Simulation summary

Crystal & Space group & Case & Method & Result \\
\hline
Li2GeF6 & P-31m & - & r2SCAN+rVV10 & energy of formation -2.93 eV/atom \\
Ag2CdSnTe4 & No. 139 & no spin & r2SCAN+rVV10 & volume 26.7 Å³/atom \\
LuAgSe2 & No. 160 & - & HSE & computed band gap 1.73 eV \\
Rb2WF6 & P-3m1 & - & r2SCAN+U & density 5.17 g/cm³; energy above competing phases -35 meV/atom \\
CsCrMo2O8 & No. 164 & - & r2SCAN+U & largest atomic moment 2.37 μB; magnetisation 0.00 T; lead of parallel spins over the best other order -2 meV per magnetic atom \\
AlSeBr & No. 29 & - & DD-RSH-CAM with spin-orbit coupling & computed excess of the least direct gap over the band gap by DD-RSH-CAM 0.00 eV \\
LiCrV2O4 & C2/c & - & r2SCAN+U & computed band gap 1.34 eV \\
IrGe & No. 198 & - & r²SCAN & bulk modulus 128 GPa \\